According to DFT-r2SCAN, Ti on Ir's site at the coherent twin boundary on (111) in Ir in Fm-3m has a Bader charge of Ti (on the site nearest the fault plane) of 1.61 e, a distance from Ti to its nearest atom (on the site nearest the fault plane) of 2.697 Å, a Bader charge of Ti (far from the fault) of 1.61 e, a distance from Ti to its nearest atom (far from the fault) of 2.698 Å and a relaxation volume (far from the fault) of 0.4 Å³.
According to DFT-r2SCAN, a Ti atom (bonded to 6 N at 2.08 to 2.14 Å; 4.4 Å into the electrode from the electrode's outer plane) in a stack of monoclinic HfO2(010) between TiN(001) electrodes with 7.5 more O per nm² (remark: one small model of the interface) has a Bader charge of Ti (ground state) of 1.86 e.
At the DFT-r2SCAN level, Vac_O in tetragonal SrTiO₃ in I4/mcm (charge +2, on the O site with 2 Ti at 1.96 Å and 4 Sr at 2.76 Å) shows a Bader charge of Ti (mean over 2 atoms 2.1 Å from the defect's centre) of 2.20 e, a Bader charge of O (mean over 8 atoms 2.6 Å from the defect's centre) of -1.32 e, a Bader charge of Sr (mean over 2 atoms 2.8 Å from the defect's centre) of 1.62 e, a Bader charge of Sr (mean over 2 atoms 2.9 Å from the defect's centre) of 1.62 e, a Bader charge of O (mean over 2 atoms 3.9 Å from the defect's centre) of -1.25 e and a Bader charge of O (one atom 5.4 Å from the defect's centre) of -1.28 e.
According to r²SCAN on r²SCAN+rVV10 geometries, a Ti atom (bonded to 4 I, and to 2 O of the surface) of intact adsorbed TiI4 on amorphous Al2O3 with 7.2 OH per nm² (coverage 0.90 per nm²) (remark: one small patch, and a learned potential made the glass; the surface is metastable, as it has a lower form; partly dissociated, with a bond stretched by over 18%; a bond of the surface opens) has a Bader charge of Ti (ground state) of 1.92 e, a Bader charge of Ti (with the core hole, counting its charge) of 1.59 e and an adsorbate's gain of Bader electrons with the core hole (which overstates the charge transfer) of 0.36.
At the r²SCAN on r²SCAN+rVV10 geometries level, a surface Ti atom (bonded to 8 Si, and to Cl of the adsorbate; 0.1 Å above the adsorbate-free surface's top heavy atom) beside reacted MoO2Cl2 (split into ClMoO2 (on Si and Ti) and Cl (on Ti)) on pristine C54 TiSi₂(001) (coverage 0.64 per nm²) (remark: the thin slab distorts; the surface is metastable, as it has a lower form; other products may be lower) shows a Bader charge of Ti (ground state) of 1.39 e and a Bader charge of Ti (with the core hole, counting its charge) of 0.98 e.
According to DFT-r2SCAN, a Ti atom (bonded to 1 O at 1.99 Å, 1 C at 2.08 Å, 3 Al at 2.97 to 3.18 Å and 2 Hf at 2.99 to 3.16 Å; in the electrode's outer plane) in a stack of amorphous HfO2 between Ti3AlC(001) electrodes (remark: one small model of the interface; the stack's own moments are left out) has a Bader charge of Ti (ground state) of 1.15 e.
At the r²SCAN on r²SCAN+rVV10 geometries level, a surface Ti atom (bonded to 5 N, and to S of the adsorbate; 0.1 Å below the adsorbate-free surface's top heavy atom) beside intact adsorbed BuSH on bare TiN(100) (coverage 0.86 per nm²) shows a Bader charge of Ti (ground state) of 1.82 e and a Bader charge of Ti (with the core hole, counting its charge) of 1.44 e.
At the DFT-r2SCAN level, the (Al_Ti + Vac_O) complex in anatase TiO₂ in I4₁/amd (charge +1) (remark: HSE06 may give another structure) shows a Bader charge of Ti (one atom 3.2 Å from the defect's centre, the lower in value of 2 sorts there) of 2.27 e, a Bader charge of Ti (one atom 3.2 Å from the defect's centre, the higher in value of 2 sorts there) of 2.33 e, a Bader charge of Ti (one atom 3.3 Å from the defect's centre) of 2.33 e, a Bader charge of O (mean over 4 atoms 3.5 Å from the defect's centre) of -1.17 e, a Bader charge of Ti (one atom 3.5 Å from the defect's centre) of 2.32 e and a Bader charge of O (one atom 4.9 Å from the defect's centre) of -1.15 e.
At the r²SCAN+rVV10 level, one Ti adatom on free-standing monolayer h-BN carrying a single Stone-Wales defect (where it lands from above) (remark: the atom heals the defect) shows a Bader charge of Ti of 0.92 e, a Hirshfeld moment of Ti of 1.89 μB, a net spin moment of 2 μB, a shortest Ti-N distance of 2.18 Å and a shortest Ti-B distance of 2.19 Å.
According to DFT-r2SCAN, Ti replacing Ru at the I2 fault, (0001) plane, in Ru in P6₃/mmc has a Bader charge of Ti (on the site nearest the fault plane) of 1.46 e, a distance from Ti to its nearest atom (on the site nearest the fault plane) of 2.68 Å, a Bader charge of Ti (far from the fault) of 1.45 e, a distance from Ti to its nearest atom (far from the fault) of 2.656 Å and a relaxation volume (far from the fault) of 1.9 Å³.
At the r²SCAN on r²SCAN+rVV10 geometries level, a Ti atom (bonded to 4 O, and to 2 Si of the surface) of intact adsorbed Ti(OMe)4 on bare Si(100) p(2×2) surface with tilted dimers (coverage 0.85 per nm²) shows a Bader charge of Ti (ground state) of 2.11 e.
According to DFT-r2SCAN, Tiᵢ migration in TaC in Fm3̄m has a Bader charge of Ti (in the lowest state) of 1.19 e, a magnetic moment of Ti (in the lowest state) of 0.0 μB, a relaxation volume (in the lowest state) of 22.6 Å³, a shortest Ti-C distance (in the lowest state) of 1.97 Å and a shortest Ti-Ta distance (in the lowest state) of 2.38 Å.
At the r²SCAN on r²SCAN+rVV10 geometries level, a Ti atom (bonded to 4 N, and to O of the surface) of intact adsorbed Ti(NMe2)4 on clean a-InGaZnO₄ slab (coverage 0.86 per nm²) (remark: one small patch, and a learned potential made the glass; at best metastable, as a reacted form is lower) shows a Bader charge of Ti (ground state) of 2.08 e, a Bader charge of Ti (with the core hole, counting its charge) of 1.80 e and an adsorbate's gain of Bader electrons with the core hole (which overstates the charge transfer) of 0.29.
At the DFT-r2SCAN level, titanium diffusing by the vacancy mechanism in NiAl in Pm3̄m (on Al's site, paired with a vacancy of Al) shows a Bader charge of Ti (at the transition state) of 1.41 e, a magnetic moment of Ti (at the transition state) of 0.0 μB, a relaxation volume (at the transition state) of 3.0 Å³, a shortest Ti-Ni distance (at the transition state) of 2.45 Å and a shortest Ti-Al distance (at the transition state) of 2.82 Å.
At the r²SCAN+rVV10 level, a single Ti atom on free-standing graphene with a V_C monovacancy, 6% biaxial tensile strain (where it lands) shows a Bader charge of Ti of 1.67 e, a Hirshfeld moment of Ti of 0.00 μB, a net spin moment of 0 μB and a shortest Ti-C distance of 1.95 Å.
According to r²SCAN+rVV10, one Ti atom on free-standing pristine monolayer 1T-TiS2 (where it lands) has a Bader charge of Ti of 1.49 e, a shortest Ti-S distance of 2.25 Å and a shortest Ti-Ti distance of 3.14 Å.
At the r²SCAN+rVV10 level, 1T-HfS₂ monolayer, free-standing, with one top-side S point vacancy and one Ti atom (where it lands from above) shows a Bader charge of Ti of 0.79 e, a Hirshfeld moment of Ti of 1.75 μB, a net spin moment of 2 μB, a shortest Ti-S distance of 2.43 Å and a shortest Ti-Hf distance of 2.95 Å.
At the DFT-r2SCAN level, a Ti atom (bonded to 6 N at 1.89 to 2.28 Å; bonded to the added N; in the electrode's outer plane against the amorphous HfO2) at N on O's site (2.0 Å into the amorphous HfO2 from the electrode's outer plane) in a stack of a-HfO₂/a-SiO₂ capacitor with TiN(001) top and bottom electrodes and an extra 1.7 O atoms per nm² (remark: one small model of the interface) shows a Bader charge of Ti (ground state) of 1.99 e.
According to DFT-r2SCAN, a Ti atom (bonded to 5 N at 2.03 to 2.19 Å and 1 O at 2.18 Å; in the electrode's outer plane) in a stack of amorphous Al₂O₃ film with TiN(001) top and bottom electrodes (remark: one small model of the interface; the stack has a lower, rebuilt form) has a Bader charge of Ti (ground state) of 1.92 e.
According to r²SCAN on r²SCAN+rVV10 geometries, a Ti atom (bonded to 4 Cl, and to 2 Mo of the surface) of intact adsorbed TiCl4 on clean Mo(110) (coverage 0.89 per nm²) (remark: partly dissociated, with a bond stretched by over 18%; at best metastable, as a reacted form is lower) has a Bader charge of Ti (ground state) of 1.39 e, a Bader charge of Ti (with the core hole, counting its charge) of 1.03 e and an adsorbate's gain of Bader electrons with the core hole (which overstates the charge transfer) of 1.27.
According to r²SCAN on r²SCAN+rVV10 geometries, a Ti atom (bonded to 4 F, and to 2 O of the surface) of intact adsorbed TiF4 on a-SiO₂ functionalized with OH at 4.1 groups/nm² (coverage 0.69 per nm²) (remark: one small patch, and a learned potential made the glass; the surface is metastable, as it has a lower form) has a Bader charge of Ti (ground state) of 2.44 e.
At the DFT-r2SCAN level, TiAl₃ in I4/mmm (D022 structure) shows a Bader charge of Ti (on the site beside 12 Al) of 0.85 e and a Bader charge of Al (on the site beside 4 Ti and 8 Al) of -0.26 e.
According to r²SCAN on r²SCAN+rVV10 geometries, a Ti atom (bonded to 4 I, and to N of the surface) of intact adsorbed TiI4 on NH₂- and NH-covered beta-phase Si₃N₄(0001) (6.0 and 6.0 per nm², respectively) (coverage 0.67 per nm²) (remark: a bond of the surface opens; less sure, as electrons probably drifted into a level that the hole pulls down) has a Bader charge of Ti (with the core hole, counting its charge) of 1.46 e and an adsorbate's gain of Bader electrons with the core hole (which overstates the charge transfer) of 0.43.
At the DFT-r2SCAN level, Al-site Ti at an IDB* on the (101̄0) plane in AlN in P6₃mc (charge +1) shows a Bader charge of Ti (on the site nearest the fault plane) of 2.05 e, a distance from Ti to its nearest atom (on the site nearest the fault plane) of 1.907 Å, a Bader charge of Ti (far from the fault) of 2.05 e and a distance from Ti to its nearest atom (far from the fault) of 1.915 Å.
According to rev-vdW-DF2, one Ti atom on free-standing monolayer 1H-TaS2 with O in place of one S of the upper face (where it lands from above) has a Bader charge of Ti of 1.40 e, a Hirshfeld moment of Ti of 0.00 μB, a net spin moment of 0 μB, a shortest Ti-O distance of 1.88 Å, a shortest Ti-S distance of 2.27 Å and a shortest Ti-Ta distance of 2.79 Å.
At the r²SCAN+rVV10 level, one titanium atom on an unsupported 1H-WSe₂ monolayer with two neighbouring selenium vacancies on the upper side (where it lands from above) shows a Bader charge of Ti of 1.12 e, a Hirshfeld moment of Ti of 0.00 μB, a net spin moment of 0 μB, a shortest Ti-W distance of 2.58 Å and a shortest Ti-Se distance of 2.82 Å.
At the DFT-r2SCAN level, a single interstitial Ti atom in a-Ta₄N₅ (relaxed from the largest voids, mean over sites) (remark: a learned potential made the glass) shows a Bader charge of Ti (at the easiest hop's saddle) of 1.70 e, a Bader volume of Ti (at the easiest hop's saddle) of 9.5 Å³, a magnetic moment of Ti (at the easiest hop's saddle) of 0.1 μB and a distance from Ti to its nearest atom (at the easiest hop's saddle) of 1.89 Å.
According to r²SCAN (VASP), Ga-site Ti at the (111) ESF in GaAs in F4̄3m (charge +1) has a Bader charge of Ti (on the site nearest the fault plane) of 1.5 e, a shortest Ti-As distance (on the site nearest the fault plane) of 2.479 Å, a displacement of Ti off its site (on the site nearest the fault plane) of 0.04 Å, a Bader charge of Ti (far from the fault) of 1.5 e, a shortest Ti-As distance (far from the fault) of 2.477 Å and a displacement of Ti off its site (far from the fault) of 0.01 Å.